Calculated properties

Ta4Pt5Ge5 [Cc] / r²SCAN / mass per unit volume: 12.69 g/cm³ / formation energy ΔEcp relative to the most competing phases: 1 meV per atom / cohesive energy Ec: 6.19 eV/atom
K3Na2SiP3 [Cmce, no. 64] / LAK / net magnetic moment μ: 0.00 μB/atom